Simulation summary

Nb6RhAu (space group Pm-3), Cd substituting for Au, 1 in 4 | optB86b-vdW (remark: doubtful: it includes the strain energy of another functional's geometry) | substitution energy: 1.02 eV
InNaSi₂O₆ pyroxene, boron atom occupying a silicon lattice site (B_Si), site fraction 1/8 | HSE (remark: doubtful: two programs disagree under PBEsol) | substitution energy: 4.26 eV
rhombohedral tetracesium lead hexabromide, copper atom occupying a lead lattice site (Cu_Pb), site fraction 1/4 | r2SCAN+rVV10 (remark: doubtful: it includes the strain energy of another functional's geometry) | substitution energy: 2.49 eV
tetragonal Al₄Sc₅La (space group P4/mmm, no. 123), yttrium atom occupying a lanthanum lattice site (Y_La), site fraction 1/4 | optB88-vdW (remark: doubtful: it includes the strain energy of another functional's geometry) | substitution energy: -0.06 eV
tetragonal Cu₃SbSe₄ (space group I4̄2m, no. 121), tellurium atom occupying a copper lattice site (Te_Cu) (site 2 of 2), site fraction 1/12 | r²SCAN | substitution energy: 1.90 eV
monoclinic TaZrHf₂S₈ (space group P2/m, no. 10), lanthanum atom occupying a hafnium lattice site (La_Hf) (site 1 of 2), site fraction 1/4 | rev-vdW-DF2 (remark: doubtful: it includes the strain energy of another functional's geometry) | substitution energy: 1.62 eV
rhombohedral strontium zinc oxide (space group R3̄m, no. 166), nitrogen atom occupying an oxygen lattice site (N_O), site fraction 1/14 | r²SCAN | substitution energy: 5.25 eV
tetragonal TiRb₂Cl₄Br₂ (space group I4/mmm, no. 139), sulfur atom occupying a chlorine lattice site (S_Cl), site fraction 1/16 | HSE | substitution energy: 2.57 eV
orthorhombic silicon diselenide, iridium atom occupying a silicon lattice site (Ir_Si), site fraction 1/12 | rVV10 | substitution energy: 2.14 eV
Ni3N (space group P6322), Pt substituting for Ni, 1 in 18 | PET-OMat-S (machine-learned potential) | substitution energy: 0.93 eV
stannite Cu2ZnGeS4 (space group I-42m), Sc substituting for Cu, 1 in 8 | HSE (remark: doubtful: it includes the strain energy of another functional's geometry) | substitution energy: -0.25 eV
MgLaCuGa2 (space group I-4m2), Cd substituting for Mg, 1 in 5 | r²SCAN | substitution energy: -0.04 eV
HfSn2SiO8 (space group I-4m2), Ge substituting for Si, 1 in 4 | r2SCAN-L (remark: doubtful: it includes the strain energy of another functional's geometry) | substitution energy: 3.29 eV
MoSi2-type PdTi₂, tungsten atom occupying a palladium lattice site (W_Pd), site fraction 1/9 | PET-OMat-S (machine-learned potential) | substitution energy: 1.39 eV
FeAuSb4 (space group P21/c), Pd substituting for Au, 1 in 4 | GGA-PBEsol | substitution energy: -0.56 eV
monoclinic strontium dialuminate (space group C2/c, no. 15), copper atom occupying an aluminum lattice site (Cu_Al) (site 2 of 2), site fraction 1/16 | r2SCAN+D3(BJ) | substitution energy: 8.24 eV